Computed values

MnRuGe (P63/mmc), on the lattice of MnCoGe by PBEsol => average nearest-neighbor distance ⟨dNN⟩ 2.385 Å, average Ru-site bond length (11 nearest neighbors) 2.530 Å
GaY6ScN8 (P3m1), on the lattice of ScIn6GaN8 by r2SCAN => average nearest-neighbor distance ⟨dNN⟩ 2.090 Å, average Y-site bond length (4 nearest neighbors) 2.169 Å